Calculated properties

According to HSE06, a (110) film of MgC2 (about 14 Å thick) has a calculated band gap of 3.57 eV.